Computed values

crystal	case	theory	remark	binding energy of 2 H relative to free atoms (positive = bound), in charge state +2 before and after [eV]	binding energy of 2 H relative to free atoms (positive = bound), in charge state +1 before and after [eV]
V_O–2H complex near the Si4O5N2/Si(001) interface	distance from interface 1 into the amorphous Si4O5N2: 4.7 Å	HISS	one site in one model; the defect moves or rebonds away from this site; its rebonding leaves an atom further out short of a bond; the passivant doesn't stay bonded at the defect; not checked against measurements	3.34	2.90